At the r2SCAN level, PtCu<sub>2</sub>AuZn<sub>4</sub> [#25] shows an interband ε2 (3 eV) of 6.1 and an interband ε2 (5 eV) of 6.0.
At the r2SCAN level, Mg<sub>4</sub>Ag<sub>4</sub>Ga<sub>3</sub> [#12] shows an interband ε2 (0.5 eV) of 94, an interband ε2 (0.75 eV) of 69, an interband ε2 (1 eV) of 53, an interband ε2 (1.25 eV) of 35, an interband ε2 (1.5 eV) of 27 and an interband ε2 (2 eV) of 31.
At the r2SCAN level, Mg5Pd4Cu [P4/mmm] shows an interband ε2 (0.5 eV) of 95, an interband ε2 (0.75 eV) of 34, an interband ε2 (1 eV) of 15, an interband ε2 (1.25 eV) of 9.6, an interband ε2 (1.5 eV) of 7.9 and an interband ε2 (2 eV) of 7.2.
According to r2SCAN, ZrFe<sub>4</sub>B<sub>2</sub> [#136] has an interband ε2 (3 eV) of 14 and an interband ε2 (5 eV) of 8.7.
According to r2SCAN, Ca<sub>2</sub>SnN<sub>2</sub> [#64] has an interband ε2 (3 eV) of 5.6 and an interband ε2 (5 eV) of 6.6.
According to r2SCAN, MgVNi<sub>2</sub> [#123] has an interband ε2 (0.5 eV) of 59, an interband ε2 (0.75 eV) of 38, an interband ε2 (1 eV) of 33, an interband ε2 (1.25 eV) of 32, an interband ε2 (1.5 eV) of 25 and an interband ε2 (2 eV) of 23.
According to r2SCAN, Pt<sub>2</sub>ZnGa [#123] has an interband ε2 (3 eV) of 13 and an interband ε2 (5 eV) of 6.4.
At the r2SCAN level, In<sub>2</sub>Ta<sub>3</sub>S<sub>6</sub> [#155] shows an interband ε2 (0.5 eV) of 1.7, an interband ε2 (0.75 eV) of 1.1, an interband ε2 (1 eV) of 0.80, an interband ε2 (1.25 eV) of 1.6, an interband ε2 (1.5 eV) of 5.3 and an interband ε2 (2 eV) of 8.0.
According to r2SCAN, CaMg<sub>7</sub>Al<sub>5</sub> [#44] has an interband ε2 (3 eV) of 7.5 and an interband ε2 (5 eV) of 1.9.
According to r2SCAN, rhodium monoboride [#62] has an interband ε2 (3 eV) of 21 and an interband ε2 (5 eV) of 10.
At the r2SCAN level, Sc<sub>5</sub>Ir<sub>4</sub>In [#123] shows an interband ε2 (3 eV) of 11 and an interband ε2 (5 eV) of 16.
According to r2SCAN, YCuGa<sub>5</sub> [#123] has an interband ε2 (0.5 eV) of 84, an interband ε2 (0.75 eV) of 66, an interband ε2 (1 eV) of 49, an interband ε2 (1.25 eV) of 28, an interband ε2 (1.5 eV) of 27 and an interband ε2 (2 eV) of 29.
At the r2SCAN level, Mg<sub>4</sub>Pd<sub>3</sub>Ga [#123] shows an interband ε2 (3 eV) of 8.2 and an interband ε2 (5 eV) of 4.3.
According to r2SCAN+rVV10, MgIn<sub>3</sub>Bi<sub>2</sub> [#141] has an interband ε2 (3 eV) of 14 and an interband ε2 (5 eV) of 3.5.
At the r2SCAN level, Rh<sub>2</sub>GaAl [#123] shows an interband ε2 (0.5 eV) of 12, an interband ε2 (0.75 eV) of 23, an interband ε2 (1 eV) of 20, an interband ε2 (1.25 eV) of 18, an interband ε2 (1.5 eV) of 17 and an interband ε2 (2 eV) of 13.
According to r2SCAN, HfTiNbPd [#99] has an interband ε2 (0.5 eV) of 71, an interband ε2 (0.75 eV) of 64, an interband ε2 (1 eV) of 49, an interband ε2 (1.25 eV) of 33, an interband ε2 (1.5 eV) of 28 and an interband ε2 (2 eV) of 22.
At the r2SCAN+rVV10 level, In<sub>2</sub>SnBi [#99] shows an interband ε2 (0.5 eV) of 150, an interband ε2 (0.75 eV) of 177, an interband ε2 (1 eV) of 94, an interband ε2 (1.25 eV) of 63, an interband ε2 (1.5 eV) of 38 and an interband ε2 (2 eV) of 27.
At the r2SCAN level, Y2Ag2Ge3 [Cmcm] shows an interband ε2 (0.5 eV) of 34, an interband ε2 (0.75 eV) of 31, an interband ε2 (1 eV) of 22, an interband ε2 (1.25 eV) of 19, an interband ε2 (1.5 eV) of 20 and an interband ε2 (2 eV) of 22.
At the r2SCAN level, YNiAuIn [#216] shows an interband ε2 (0.5 eV) of 95, an interband ε2 (0.75 eV) of 44, an interband ε2 (1 eV) of 23, an interband ε2 (1.25 eV) of 17, an interband ε2 (1.5 eV) of 17 and an interband ε2 (2 eV) of 11.
According to r2SCAN, SrCaGe<sub>4</sub> [#71] has an interband ε2 (0.5 eV) of 39, an interband ε2 (0.75 eV) of 29, an interband ε2 (1 eV) of 22, an interband ε2 (1.25 eV) of 12, an interband ε2 (1.5 eV) of 9.7 and an interband ε2 (2 eV) of 9.5.
According to r2SCAN, Y<sub>3</sub>Rh<sub>9</sub>Si<sub>2</sub>Bi<sub>3</sub> [#189] has an interband ε2 (0.5 eV) of 71, an interband ε2 (0.75 eV) of 42, an interband ε2 (1 eV) of 30, an interband ε2 (1.25 eV) of 26, an interband ε2 (1.5 eV) of 25 and an interband ε2 (2 eV) of 20.
At the r2SCAN level, SrIn2Ge2 [P-3m1] shows an interband ε2 (0.5 eV) of 10, an interband ε2 (0.75 eV) of 3.5, an interband ε2 (1 eV) of 2.6, an interband ε2 (1.25 eV) of 6.3, an interband ε2 (1.5 eV) of 12 and an interband ε2 (2 eV) of 20.
According to r2SCAN+rVV10, Sr<sub>2</sub>ScHfAs<sub>4</sub> [#10] has an interband ε2 (3 eV) of 5.5 and an interband ε2 (5 eV) of 9.0.
According to r2SCAN, La2PdAgAs2O2 [P-4m2] has an interband ε2 (3 eV) of 11 and an interband ε2 (5 eV) of 4.2.
According to r2SCAN, LaFe<sub>2</sub>GeSi [#107] has an interband ε2 (3 eV) of 15 and an interband ε2 (5 eV) of 9.5.
According to r2SCAN, Y<sub>3</sub>Rh<sub>5</sub>Si<sub>2</sub> [#127] has an interband ε2 (3 eV) of 8.6 and an interband ε2 (5 eV) of 8.8.
According to r2SCAN, IrInGe [#129] has an interband ε2 (3 eV) of 12 and an interband ε2 (5 eV) of 7.4.
According to r2SCAN, La<sub>3</sub>Mg<sub>7</sub>Cu<sub>4</sub> [#12] has an interband ε2 (3 eV) of 6.5 and an interband ε2 (5 eV) of 5.0.
At the r2SCAN level, Pd<sub>2</sub>GaAl<sub>4</sub> [#166] shows an interband ε2 (0.5 eV) of 43, an interband ε2 (0.75 eV) of 46, an interband ε2 (1 eV) of 33, an interband ε2 (1.25 eV) of 25, an interband ε2 (1.5 eV) of 20 and an interband ε2 (2 eV) of 9.4.
According to r2SCAN, AgCuHgSnS<sub>4</sub> [#82] has an interband ε2 (0.5 eV) of 3.3, an interband ε2 (0.75 eV) of 3.1, an interband ε2 (1 eV) of 3.0, an interband ε2 (1.25 eV) of 3.3, an interband ε2 (1.5 eV) of 4.3 and an interband ε2 (2 eV) of 5.0.
At the r2SCAN level, LaPd2Si3 [I4/mmm] shows an interband ε2 (3 eV) of 10 and an interband ε2 (5 eV) of 8.2.
At the r2SCAN level, Ca<sub>2</sub>Au<sub>3</sub>In [#44] shows an interband ε2 (3 eV) of 5.3 and an interband ε2 (5 eV) of 4.9.